Compound	System	Method	Remark	Result
amorphous WO3 with 4.1 OH per nm² (a model of tungsten's native oxide)	reaction O-H* + Hf(NMe2)4 → O-Hf(NMe2)3* + HNMe2 (Hf(NMe2)4 = tetrakis(dimethylamido)hafnium) at a full inhibitor layer of acetic acid (bound by AcOH + OH* → C2H3O2* + H2O; 3.4 per nm²), less one molecule per cell,, 1.46 nm² cell	r²SCAN+rVV10	not checked against measurements; from a constrained structure, not a true saddle; may be too low, as electrons probably enter the slab's coarsely sampled conduction band; one patch of a glass that a learned potential made; the constraint may raise the top	transition-state energy (relative to the separated reactants) -0.97 eV; activation barrier (from the adsorbed state) 0.63 eV; shift of the transition-state energy by the inhibitor (inhibited less uninhibited surface, each at its best site) 0.43 eV
vapor-phase conversion of Ga(CH3)3 and OH into Ga(CH2)(CH3)2 and H2O by an abstraction mechanism	-	ωB97X-D3(BJ)	-	Hirshfeld charge on the Ga in the first product 0.49 e; O-H distance (new bond in the second product) 0.96 Å; O-H Mayer bond order (new bond in the second product) 1.00; Hirshfeld charge on the O in the second product -0.33 e
clean molybdenum (110) surface	(dimethylamino)trimethylsilane adsorbed, 1.12 nm² surface unit cell	transition-state theory on optB88-vdW//r²SCAN+rVV10	not checked against measurements	Arrhenius activation energy of molecular desorption (250 °C) 1.11 eV; log10 of the rate constant of molecular desorption in s⁻¹ (150 °C) 5.3; log10 of the rate constant of molecular desorption in s⁻¹ (250 °C) 7.9; log10 of the rate constant of molecular desorption in s⁻¹ (350 °C) 9.6; log10 of the rate constant of molecular desorption in s⁻¹ (450 °C) 10.8
4H-SiC	Co_{Si}, 4H polytype, hexagonal silicon site, q = -2, 3 unpaired spins, without phonon-carrier scattering, defect density 1e20 cm⁻³	PBEsol (partly with r²SCAN force constants) + T-matrix and Boltzmann transport	the same calculation in r2SCAN missed its lab check on dopants that give free carriers; the defect's scattering is probably a little low; leaves out scattering by the defect's spin or reorientation; from a small supercell, whose images affect the defect strongly	lattice thermal conductivity at 300 K (perpendicular to c) 206 W/(m K); lattice thermal conductivity at 300 K (along c) 185 W/(m K)